Simulation summary

HSE run on interstitial H in the near-interface region of a pseudomorphic In0.5Ga0.5P/GaAs(001) heterostructure, in In0.5Ga0.5P, 5.3 Å from interface 1, +1 charge state attached to 1 P, -1 charge state attached to 1 Ga (remark: one site in one model; its depth differs with its charge) finished: net spin polarization N↑ − N↓ in charge state -1 = 0.00 μ_B, nearest-neighbor distance of the H atom, to Ga, charge state -1 = 1.707 Å, q_IAO(H), charge state -1 = -0.21 e
r²SCAN run on ZrSi2 (Cmcm), Mn migration by the interstitial mechanism, axes c < a < b (remark: not checked against measurements) finished: barrier to migration parallel to the (010) plane = 3.46 eV, upper bound on the migration barrier for three-dimensional diffusion = 5.61 eV, formation energy of the highest transition state for Mn migration, referenced to bulk Mn = 3.20 eV
RPBE run on Sn diffusing along the Ir(111)/TiN(111) CSL interface (Ti termination), commensurate 16:13 interface supercell, rotated 13.9°, TiN strained 0.8%/0.8% (remark: the same calculation in r2SCAN missed its lab check; an idealized interface; metastable, as the host can rebuild around the defect) finished: sum of migration energy along [-101] and any defect formation energy = 3.26 eV, sum of migration energy along [1-21] and any defect formation energy = 3.26 eV, minimum activation energy over directions, referenced to bulk diffusion = -0.36 eV, activation energy of the triple product sδD_gb minus that of bulk diffusion (easiest direction) = -0.73 eV
r²SCAN run on amorphous form of Ga2O3, O atom (bonded to 3 Ga; 3.04 Å from the defect) at an O vacancy (charge 0; the missing O was bonded to 3 Ga; nearest metals Ga at 1.4 Å, Ga at 1.5 Å, Ga at 2.3 Å, Ga at 3.3 Å and Ga at 3.3 Å) (remark: such values missed their lab check; a learned potential made the glass) finished: oxygen-17 quadrupolar coupling C_Q = 5.57 MHz, asymmetry parameter of the nuclear quadrupole interaction = 0.20
LDA run on Pca2₁ HfO2 with Sc on 3.12% and P on 3.12% of the cation sites, stress-free, single Hf30ScPO64 special quasirandom structure, collective polarization reversal through the Pbcm intermediate with oxygen crossing the cation planes (remark: not checked against measurements) finished: transition-state energy for polarization switching, relative to the initial polar state = 165.3 meV per formula unit, E_reversed − E_initial (dopants fixed in place) = 0.1 meV per formula unit, Ps along c (ΔP/2) = 73.7 μC/cm²
r²SCAN run on NbN (Fm-3m), in compression along [100], other stresses relaxed (remark: in r2SCAN the structure is unstable, or nearly so, even before it's strained) finished: ε_trans (⊥ load, ⊥ [010]) at ε_axial = −0.8% = 0.1 %, ε_trans (⊥ load, ⊥ [010]) at ε_axial = −2% = 0.4 %, ε_trans (⊥ load, ⊥ [010]) at ε_axial = −4% = 0.8 %, ε_trans (⊥ load, ⊥ [010]) at ε_axial = −6% = 1.2 %, ε_trans (⊥ load, ⊥ [010]) at ε_axial = −8% = 1.8 %, ε_trans (⊥ load, ⊥ [010]) at ε_axial = −10% = 2.4 %
r2SCAN+rVV10 run on monolayer SnGeS2 in the SnS structure, Ge and S on top, Sn and S at the bottom, optimized from a polar starting geometry (remark: not checked against measurements) finished: E_VBM(Γ) − E_vac (top side) = -5.388 eV, conduction band edge at Y with respect to the vacuum level above the slab = -3.702 eV
BEEF-vdW on rev-vdW-DF2 geometries run on bare WC(0001), ending in W, ordered monolayer of the thiol C8H18S (R-SH → RS* + ½ H2, R = octyl), 4.55 molecules per nm², 1 per cell (remark: this kind of calculation missed its lab check; such changes were mostly too negative) finished: ΔWF upon coating = -2.21 eV
harmonic transition-state theory on RPBE//rev-vdW-DF2 run on reaction Ru(CH2CHCH2)2(cod)* → Ru(CH2CHCH2)(CH2CHCH)(cod)* + H* on Ru(0001) precovered with 1.9 CH2CHCH2 per nm², 1.59 nm² cell, cod: 1,5-cyclooctadiene (remark: any barrier to entering the layer is left out; may be too fast, as any rise to the separated fragments isn't counted) finished: log10 of the reactive uptake coefficient at 300 °C, excluding site blocking by the layer = -13.5
rev-vdW-DF2 run on CH3NCH adsorbed on Al-terminated Ni2Al3(10-11) finished: sum of net atomic Bader charges over the adsorbate = -2.24 e, ΔΦ upon adsorption (1 adsorbate per 1.21 nm²) = -0.25 eV, highest unscaled harmonic adsorbate frequency ω_max = 2981 cm^-1
ωB97M-V/SMD//B3LYP-D4 with no outer waters run on [Bi(C3H4N2)2(H2O)6]³⁺(aq), dodecahedral, singlet, ligand bound by 2 ring N, protonated at ring N ×2; ligand, in any protonation state: imidazole finished: IAO net charge q(Bi) = 1.73 e, mean intrinsic atomic orbital charge per imidazole ligand = 0.30 e, average net charge per water ligand from IAO population analysis = 0.11 e, charge of the most positive hydrogen atom in the intrinsic atomic orbital basis = 0.431 e
DD-PBE0 on HSE06 geometries run on zinc-blende GaAs (F-43m), Ag on Ga's site, charge -1, spin 1/2, about C1 symmetry, nucleus: Ag with 4 As at 2.51 to 2.55 Å, part of the defect, 2.55 Å from the atom with the most spin (remark: sensitive to the k-mesh) finished: site spin magnetisation (Voronoi-cell integration) = 0.124 electrons
ωB97M-V/C-PCM//B3LYP-D4 run on rupture of the Si–N linkage of Si(NH2)2(OH)–NHSiH3 (a molecular model of silicon nitride) on reaction with the F⁻ ion in water, microsolvated by 4 extra waters, 1 mol/L etchant, associative route (remark: this method missed its lab check; ωB97M-V's Si-N barriers are far below those from measured etch rates) finished: overall free-energy barrier ΔG‡ (25 °C, largest climb from the reactants or any earlier minimum) = 66.9 kJ/mol, log10(k_Eyring/s⁻¹) per bond at 25 °C with 1 mol/L etchant = 1.1
r2SCAN+rVV10 run on non-crystalline SiOₓ of composition x = 1.75 (Si40O70 cell), reaction Si-O + HBr → Si-Br + H-O of one molecule with one Si-O bond, at one 1.65 Å bond picked for a low transition state, with the attacked Si bonded to 3 O and 1 Si, and the leaving O to 2 Si at an angle of 135° to the bond, in the product (remark: the glass is a bond-switching model) finished: net Bader charge of the silicon atom under attack = 2.28 e, q_Bader(leaving O) = -1.50 e, Bader effective charge of the Br atom originating from the molecule = -0.66 e, partial charge (Bader) on the transferred H = 0.68 e
r²SCAN run on Zr at the Σ13 (431)[-111] symmetric tilt grain boundary in bcc Mo, solute swapped for a Mo atom 2.9 Å from the plane of the boundary, one per 1.01 nm² of boundary area (remark: this method missed its lab check) finished: dopant or impurity segregation energy, bulk Mo substitutional site as zero (negative if trapped) = 0.13 eV
rev-vdW-DF2 run on surface-bound B atom on the Si-terminated NbSi2(10-12) slab, B areal density 1.0 nm⁻², minimum-energy site finished: largest shift in a host atom's position = 0.37 Å, lattice distortion energy of the host = 0.88 eV
r2SCAN on HSE06 geometries run on germanium, P–vacancy pair (PGe–VGe), at the measured lattice, charge 0, spin 1/2, about Cs symmetry, nucleus: Ge with 4 Ge at 2.44 to 2.48 Å, 2.48 Å from the atom with the most spin, mean of 2 alike (remark: probably depends on the cell's size; sensitive to the k-mesh) finished: site spin magnetisation (Voronoi-cell integration) = 0.041 electrons
ωB97M-V//ωB97X-D3(BJ) run on gas-phase reaction of Sb(N(CH3)2)3 with NH2 to form Sb(CH3NCH2)(N(CH3)2)2 and NH3 finished: Eckart tunneling correction factor for the highest transition state at 100 °C = 1.6, Eckart tunneling correction factor for the highest transition state at 200 °C = 1.3, Eckart tunneling correction factor for the highest transition state at 300 °C = 1.2, Eckart tunneling correction factor for the highest transition state at 400 °C = 1.2
HSE06 + one-dimensional multiphonon theory run on tetragonal strontium titanate (I4/mcm), Pd dopant on a Ti site (PdTi), spin-polarized, total moment 0 μB at charge state 0 and 1 μB at charge state -1 (remark: the carrier changes its orbital on the way; depends on the cell's size; may include a distortion of the host itself; other routes probably dominate; such values missed their lab check badly, and real capture can be far faster) finished: hole capture cross section by direct multiphonon emission at 300 K for the defect in charge state -1 = 4.5e-19 cm², hole capture cross section by direct multiphonon emission at 150 K for the defect in charge state -1 = 2.6e-19 cm², hole capture cross section by direct multiphonon emission at 450 K for the defect in charge state -1 = 9.8e-19 cm², hole capture coefficient Cp at 300 K by direct multiphonon capture, initial charge state -1 = 2.9e-12 cm³/s, thermal activation energy of σp near 300 K, hole capture by the defect in charge state -1 = 0.04 eV
LAK on r2SCAN geometries run on amorphous InGaZnO_x (In/Ga/Zn molar ratio 10/1/1), Ga atom (neighbours O at 1.83, 1.85 and 1.87 Å; H at 1.63 Å; nearest metal Ga at 2.98 Å; 1.63 Å from the defect) at an O vacancy holding one H (charge +1; as H on metal; the missing O was bonded to 2 Ga and 1 Zn; nearest metals Ga at 1.8 Å, Zn at 1.9 Å, Ga at 2.8 Å, Ga at 3.2 Å and In at 3.5 Å) (remark: such values missed their lab check; a learned potential made the glass) finished: nuclear quadrupole coupling constant C_Q of ⁷¹Ga = -6.7 MHz, asymmetry parameter of the nuclear quadrupole interaction = 0.12
HSE run on diffusion of the O self-interstitial in bulk rock-salt MgO, net charge 0 e (remark: the same calculation in r2SCAN missed its lab check) finished: migration activation energy = 1.54 eV
r2SCAN+rVV10 run on bare Si(111), with adatoms and rest atoms (2×2), Si atom (in Cl3Si; bonded to 3 Cl, and to Si of the surface) of reacted SiCl4 (split into Cl3Si (on Si) and Cl (on Si)), coverage 0.65 per nm² (remark: the real surface's full reconstruction is left out; other products may be lower) finished: d(Si–Cl) = 2.05 Å, bond length from adsorbate Si to surface Si = 2.34 Å, vertical distance above the highest heavy atom of the adsorbate-free surface = 1.2 Å
r2SCAN+rVV10 run on orthorhombic antipolar Hf0.5Zr0.5O2 (space group No. 61, Pbca) containing uncompensated oxygen vacancies on 1.56% of the O sublattice, coherent with the (001) plane of the polar phase at 0% biaxial strain, in its own most stable orientation, one SQS supercell (Hf16Zr16O63) (remark: not checked against measurements) finished: energy relative to the polar o-phase (Pca2_1) film = -17.8 meV per formula unit
ωB97X-D3(BJ) run on gas-phase ligand exchange Rh(acac)(cod) + AlCl3 → Rh(cod)Cl + Al(acac)Cl2, acac: acetylacetonate, cod: 1,5-cyclooctadiene finished: TS entropy at 298 K and 1 bar relative to separated reactants (singlet pathway, step 1 of 2) = -181.8 J/(mol K), vibrational zero-point term in H(TS) − H(separated reactants) for elementary step 1 of 2 along the singlet route = 0.0 kJ/mol
r2SCAN+rVV10 run on HfO2:Y,H (P21/c monoclinic) with 3.12% cation-site Y and 1.56% anion-site H, zero external stress, random alloy modelled by one Hf31YO63H SQS (remark: not checked against measurements) finished: VRH bulk modulus = 194 GPa, VRH shear modulus = 102 GPa
r²SCAN run on amorphous InGaZnO_x (In/Ga/Zn molar ratio 1/1/2), O atom (bonded to 2 In, 1 Ga and 1 Zn; 3.03 Å from the defect) at an O vacancy holding two H (charge +2; as one H on metal and a hydroxyl; the missing O was bonded to 1 In, 1 Ga and 2 Zn; nearest metals Zn at 2.0 Å, Zn at 2.0 Å, In at 2.2 Å, Ga at 2.4 Å and Zn at 3.4 Å) (remark: not checked against measurements; a learned potential made the glass; without the cell's charged background, about 0.2 eV higher per unit of positive charge; with the core hole its sign may differ) finished: ΔEB(O 1s, initial state) with respect to the pristine-film O average = 0.67 eV, initial-state oxygen 1s core-electron binding energy minus that of the same atom without the defect = 0.23 eV
ωB97X-D3(BJ) run on TS for the homogeneous vapor-phase exchange of ligands that converts AlH(CH3)2 and SiF4 into AlH(CH3)F and SiF3CH3, on the S = 0 spin surface finished: breaking Al–C bond length = 2.03 Å, Mayer bond order (MBO) of the Al–C bond being broken = 0.77, breaking Si–F bond length = 1.67 Å, Mayer bond order (MBO) of the Si–F bond being broken = 0.82, Al···F separation in the nascent bond = 1.94 Å, MBO of the forming Al–F bond = 0.39
HSE run on ZrSiO4 (I41/amd), Au on Zr's site, with the pure elements as reservoirs (remark: a hybrid suits this metal reservoir poorly; not checked against measurements) finished: energy of defect formation with the Fermi level at the gap centre = 13.20 eV, most stable charge state with the Fermi level at midgap = -2 e, formation energy at the VBM for charge state +3 = 13.87 eV, formation energy at the VBM for charge state +2 = 14.11 eV, formation energy at the VBM for charge state +1 = 14.74 eV, formation energy at the VBM for charge state 0 = 15.43 eV
r2SCAN on r2SCAN+rVV10 geometries run on clean, distorted cubic TaN(100) surface, C atom (bonded to H and 2 C, and to Ta of the surface; C-C 1.47 to 1.57 Å, C-surface Ta 2.28 Å) of intact adsorbed MgCp2, adsorption density 0.65 nm⁻² (remark: the thin slab distorts; the surface is metastable, as it has a lower form; partly dissociated, with a bond stretched by over 18%) finished: initial-state Bader charge of C (no core hole) = -0.23 e, Bader charge on core-ionised C, counting the hole's positive charge = -1.09 e, ΔN_Bader of the adsorbate (core-hole state minus ground state, overestimates charge transfer) = 0.66
r²SCAN run on Ta at the Rh/SiO2 coincidence phase boundary, (111) plane of Rh against the O-terminated (0001) plane of α-quartz SiO2, site of lowest segregation energy, one solute atom per 0.81 nm², near-coincidence match of 13:4 surface cells, in-plane rotation 13.9°, misfit accommodated by straining SiO2 -1.5% and -1.5% (remark: an idealized interface, with no sites tried inside the SiO2) finished: distance from the Ta solute to the nearest Rh atom = 2.34 Å, Bader charge of solute Ta = 2.48 e, Voronoi cell volume of the Ta solute = 11.2 Å³
r²SCAN run on α-alumina, C dopant on an O site (CO), net spin moment: 1 μB for charge -1, 0 μB for charge -2, metastable defect configuration for charge -2 (remark: such barriers missed their lab check, and real ones can be far lower) finished: classical barrier to electron trapping by the defect in charge state -1, from configuration-coordinate curves = 0.19 eV, Marcus-theory energy barrier to electron capture, initial charge -1 = 0.18 eV, Marcus barrier height for hole trapping at the defect with charge -2 = 2.45 eV
DD-r2SCAN run on monoclinic hafnium oxide (P2_1/c), Sn–H complex (Sn_{Hf}–H_{i}), net spin moment: 1 μB for charge 0, 0 μB for charge -1, metastable defect configuration for charge 0 (remark: one charge is never the lowest (negative U); it has rearranged away from the named sites; one vibration describes it poorly; such barriers missed their lab check, and real ones can be far lower) finished: classical barrier to electron trapping by the defect in charge state 0, from configuration-coordinate curves = 0.51 eV, Marcus-theory energy barrier to electron capture, initial charge 0 = 0.34 eV